Calculated properties

## Ca$_6$Se$_3$O$_2$ (No. 12), -0.5% biaxial strain in the (001) plane
PET-MAD-S 1.6 (machine-learned potential) results
volume: 22.4 Å³/atom